Calculated properties

When the Ga–Si complex (Ga_Si–Si_C) in 4H-SiC (lowest-energy configuration for each charge state) is calculated with r2SCAN (remark: the pair may not be bound; not checked against measurements), the transition level above valence band (0/-1) is 1.15 eV, the pressure coefficient of the transition level's height above the valence band (0/-1) is 8 meV/GPa and the pressure coefficient of the transition level's depth below the conduction band (0/-1) is -6 meV/GPa.
We ran HSE06 on r2SCAN geometries on diamond (Fd-3m) with Ge on 1.56% of the C sites (2.8×10²¹ cm⁻³) (periodic array of neutral dopants, at the undoped r2SCAN lattice, no spin-orbit coupling) (remark: not checked against measurements) and found that its band velocity relative to the undoped band's (corrected for the array's band folding, conduction band, at the level that one electron per dopant would reach) is 0.94, its spectral weight kept by the unfolded band (conduction band, at the level that one electron per dopant would reach) is 91 %, its share of the band on Ge (conduction band, at the level that one electron per dopant would reach) is 2.7 % and its share of the band on the replaced atom before doping (conduction band, at the level that one electron per dopant would reach) is 1.6 %.
When the reaction O-H* + Si(NMe2)4 → O-Si(NMe2)3* + HNMe2 (first ligand exchange) on (101) surface of α-cristobalite SiO2 with 4.9 Q³ silanols per nm² (cell area 1.63 nm²) is calculated with HSE06-D3(BJ)//r2SCAN+rVV10, the lowest unoccupied level of the slab (after the step, with any gaseous product gone, relative to vacuum) is -0.78 eV.
When a C atom (in a molecule with no bond to the surface; bonded to 3 H and C; one of 2 alike) of intact adsorbed 3-hexyne on amorphous HfO2 bearing 6.7 OH groups per square nanometer (0.84 nm⁻² coverage) is calculated with r2SCAN+rVV10 (remark: one small patch, and a learned potential made the glass), the bond length C-H is 1.09 Å, the bond length C-C is 1.53 Å and the height above the adsorbate-free surface's top heavy atom is 0.3 Å.
We ran HSE06 on Tc substituting for Zr in monoclinic ZrO2 (charge 0, spin 3/2, about C1 symmetry, nucleus: O with 1 Tc at 1.94 Å and 2 Zr at 2.07 to 2.18 Å, 1.94 Å from the atom with the most spin) and found that its isotropic ¹⁷O hyperfine coupling a is -1.56 MHz, its axial ¹⁷O hyperfine coupling b (A∥ = a + 2b) is 3.58 MHz, its quadrupole coupling eQVzz/h of ¹⁷O is -3.21 MHz, its field-gradient asymmetry η is 0.36, its net spin on the atom (in its Voronoi cell) is 0.116 electrons and its net s spin on the atom (in its PAW sphere) is 0.001 electrons.
We ran PBEsol on HSE06 geometries on the Li–H complex (Li_Ga–H_i) in wurtzite GaN (space group #186) (charge 0, spin 1/2, about Cs symmetry, nucleus: Li with 4 N at 1.89 to 2.39 Å, 1 H at 1.90 Å and 3 Ga at 2.59 to 2.69 Å, part of the defect, 2.12 Å from the atom with the most spin) and found that its isotropic ⁷Li hyperfine coupling a is -5.47 MHz, its axial ⁷Li hyperfine coupling b (A∥ = a + 2b) is 2.19 MHz, its quadrupole coupling eQVzz/h of ⁷Li is 0.36 MHz and its net spin on the atom (in its Voronoi cell) is 0.021 electrons.
When the vapor-phase ligand metathesis of ReF6 with BH3 giving ReHF5 and BH2F is calculated with CCSD(T)//ωB97X-D3(BJ) (remark: not checked against measurements; strong spin-orbit coupling is left out; its basis overbinds saddles with such heavy atoms, so the barrier is probably too low), the transition-state enthalpy at 298 K (relative to the separated reactants, doublet path, step 1 of 2) is 29.9 kJ/mol.
We ran rev-vdW-DF2 on an ordered monolayer of the amine C4H11N (R-NH2 → RNH2*, R = butyl) on unmodified gold (111) (remark: this kind of calculation missed its lab check; without the herringbone reconstruction; at one density or more, not every molecule is bonded to the surface) and found that its packing density with the lowest energy per molecule (out of 3.92, 4.58 and 5.49) is 3.92 molecules/nm².
When the reaction Al(iPr-amd)I2* → AlI2* + iPr-amd* on Al/Cu-terminated θ-CuAl2(101) (iPr-amd: N,N'-diisopropylacetamidinate) is calculated with harmonic transition-state theory on r2SCAN+rVV10//rev-vdW-DF2 (remark: the same calculation in rev-vdW-DF2 missed its lab check on barriers), the log10 of the forward rate constant in s⁻¹ (200 °C) is 8.7, the log10 of the forward rate constant in s⁻¹ (300 °C) is 9.5, the log10 of the forward rate constant in s⁻¹ (400 °C) is 10.0, the log10 of the backward rate constant in s⁻¹ (300 °C, per site at unit coverages) is 9.3 and the log10 of the reaction probability per collision from the gas (300 °C) is 0.0.
When the reaction TiCpCl2* → TiCl2* + (Cp)* on Si/Ti-terminated C54-TiSi2(131) (axes a < b < c) is calculated with harmonic transition-state theory on RPBE//rev-vdW-DF2 (remark: the barrier may be too low, as DFT didn't follow the whole path; a much lower path may exist; DFT didn't follow the whole path), the log10 of the forward rate constant in s⁻¹ (200 °C) is -0.6, the log10 of the forward rate constant in s⁻¹ (300 °C) is 1.8, the log10 of the forward rate constant in s⁻¹ (400 °C) is 3.5 and the log10 of the backward rate constant in s⁻¹ (300 °C, per site at unit coverages) is 0.3.
We ran r2SCAN on cleavage through a sheet of interstitial H in the (100) plane of Mo (space group #229) (H coverage 5.03 atoms nm⁻² or 1 per 2 primitive 1×1 cells of the plane, no net cell charge, cut through a 1.58 Å interlayer gap, H embedded in the bulk before separation) (remark: r2SCAN probably overstates the clean faces' magnetism) and found that its Bader charge of H is -0.54 e and its shortest H-Mo distance is 1.837 Å.
When C on O's site in alpha-Al2O3 (space group R-3c) (net spin 0 μB at charge +6 and 1 μB at charge +5, in a metastable form at charge +6) is calculated with DD-r2SCAN (remark: it has rearranged away from the named sites; one charge is never the lowest (negative U); the same atoms are lower as another defect; an unsure charge correction), the transition level above valence band (+6/+5) is 2.00 eV and the transition level below conduction band (+6/+5) is 8.15 eV.
We ran PBEsol ΔSCF on r2SCAN+rVV10 geometries on an F atom (in ClF, which has no bond to the surface; bonded to Cl; accepting an H bond from N) of reacted ClF3 (split into ClF2 (with no bond to the surface) and F (on N)) on β-Si3N4(0001) surface with 6.0 NH2 and 6.0 NH groups per nm² (0.67 nm⁻² coverage) (remark: not checked against measurements; other products may be lower; less sure, as electrons probably drifted into a level that the hole pulls down) and found that its core-level F 1s binding-energy shift (relative to F bonded to Cl in gaseous ClF3, a mean over 3 such atoms) is -4.68 eV.
We ran LAK on r2SCAN geometries on an O atom (bonded to 1 In, 1 Ga and 2 Zn; to 1 Ga and 2 Zn without the defect; 3.08 Å from the defect) at an O vacancy (charge 0; the missing O was bonded to 1 In, 1 Ga and 1 Zn; nearest metals In at 1.3 Å, Ga at 1.7 Å, Zn at 3.2 Å, In at 3.4 Å and Zn at 3.5 Å) in amorphous mixed oxide of indium, gallium and zinc in the atomic proportions 1:2:1 (remark: such values missed their lab check; a learned potential made the glass; includes a lasting rearrangement of the glass; the sign means little, as η is near 1) and found that its quadrupole coupling C_Q of ¹⁷O is -4.02 MHz.
We ran rev-vdW-DF2 on Pt in place of one Ti atom 0.4 Å below the Si/Ti-terminated TiSi(210) surface (axes b < c < a) and found that its height of Pt above the clean surface's top atoms is -0.61 Å, its displacement of Pt from the lattice site is 0.19 Å, its distance from Pt to the nearest Si is 2.38 Å, its distance from Pt to the nearest Ti is 2.90 Å, its Bader charge of Pt is -1.22 e and its largest displacement of a host atom is 0.09 Å.
We ran r2SCAN on cleavage through a sheet of Sn on Ge sites in the (111) plane of Ge (space group #227) (tin sheet concentration 1.79/nm², equivalent to 1 in every 4 primitive planar cells, neutral supercell, split at an interlayer distance of 2.46 Å) and found that its traction (at a rigid opening of 2.2 Å) is 2.28 GPa.
We ran r2SCAN on an O atom (neighbours Zn at 1.90 Å (which has 3 O), Zn at 1.95 Å (4 O), Zn at 1.98 Å (4 O), Zn at 2.09 Å (4 O); 2.61 Å from the defect) at an O vacancy (charge +2; the missing O was bonded to 2 In and 2 Zn; nearest metals Zn at 2.1 Å, In at 2.2 Å, In at 2.6 Å, Zn at 2.8 Å and Zn at 3.1 Å) in amorphous In-Ga-Zn oxide (In:Ga:Zn = 5:1:6) (remark: not checked against measurements; a learned potential made the glass; without the cell's charged background, about 0.2 eV higher per unit of positive charge; with the core hole its sign may differ) and found that its initial-state O 1s binding-energy shift (relative to its element's mean in the defect-free film) is 0.83 eV and its initial-state O 1s binding-energy shift (relative to the same atom without the defect) is 0.80 eV.
We ran HSE06 on a Si monovacancy near the interface between HfO2 and Si(001) (4-fold Si-coordinated site in Si, 1.7 Å away from interface 1, where the upper Si(001) face meets HfO2) (remark: one site in one model; one charge is only metastable; the defect moves or rebonds away from this site; includes a wider rearrangement of the stack; the carrier is trapped on other atoms nearby; this method missed its lab check) and found that its transition level above valence band of Si (-1/-2) is 1.26 eV, its transition level below conduction band of Si (-1/-2) is -0.14 eV and its transition level below conduction band of amorphous HfO2 (-1/-2) is 2.10 eV.
We ran r2SCAN+rVV10//rev-vdW-DF2 on Ru(PF3)4 adsorbed on I-precovered Ru(0001) with 2.5 I atoms per nm² (supercell area of 1.59 nm²) (remark: the same calculation in rev-vdW-DF2 missed its lab check on clean surfaces; an adsorbed state may be short-lived; the layer has a lower arrangement that the search missed; the search may have missed a lower arrangement of the layer) and found that its formation energy (against Ru(s), HF(g), PH3(g) and H2(g)) is -11.27 eV.
When Nb substituting for Ti in Ti2N (space group #136) (rich limits from the elemental reference phases or the onset of spontaneous vacancy formation, neglecting secondary compound phases) is calculated with PBEsol on r2SCAN geometries (remark: not checked against measurements), the solution energy (Ti-rich, Nb from bulk Nb) is 0.68 eV and the solution energy (N-rich, Nb from bulk Nb) is -1.53 eV.
We ran LAK on r2SCAN geometries on an O atom (bonded to 3 In and 1 Zn; 3.33 Å from the defect) at an O vacancy with one H 3.8 Å away (charge -1; as H on metal; the missing O was bonded to 3 In and 1 Zn; the metals nearest to the vacant site are Zn at 1.8 Å, In at 1.8 Å, In at 2.2 Å, Zn at 2.9 Å and In at 3.2 Å) in a-InZnO (In:Zn = 2:1) (remark: such values missed their lab check; a learned potential made the glass; it may ionize in a larger cell; metals trap two of the electrons, and in HSE06 such forms are almost never as stable as charge +1) and found that its quadrupole coupling C_Q of ¹⁷O is 2.24 MHz.
We ran optB86b-vdW on r2SCAN geometries on interstitial Y diffusion in WN (space group #221) (remark: not checked against measurements) and found that its migration barrier (in all three dimensions) is 6.37 eV and its solution energy at the highest saddle (against bulk Y) is 6.43 eV.
We ran r2SCAN+rVV10//rev-vdW-DF2 on the reaction Ir(cod)(Cp)* → Ir(cyclo[CCH2CH2CHCHCH2CH2CH])(Cp)* + H* on Ir(211) precovered with 7.7 CO per nm² (1.82 nm² cell, cod: 1,5-cyclooctadiene) (remark: the same calculation in rev-vdW-DF2 missed its lab check on clean surfaces' barriers; any barrier to entering the layer is left out) and found that its energy of the transition state relative to the gas-phase reactant is -1.45 eV.
We ran r2SCAN on Ti on Zn's site in zinc-blende ZnSe (space group F-43m) (net spin 0 μB at charge +2 and 1 μB at charge +1) and found that its mass-weighted displacement ΔQ between the charge states (+2/+1) is 2.14 amu^½ Å and its largest displacement of an atom between the charge states (+2/+1) is 0.08 Å.